| Compound | Case | Functional | Quadrupole coupling eQVzz/h of ¹¹B [MHz] | Net spin on the atom (in its Voronoi cell) [electrons] |
|---|---|---|---|---|
| c-BN | Mg_B-Si_B complex, charge +1, spin 1/2, about Cs symmetry, nucleus: B with 4 N at 1.55 to 1.57 Å, 2.7 Å from the atom with the most spin | r²SCAN on HSE06 geometries | -0.17 | -0.003 |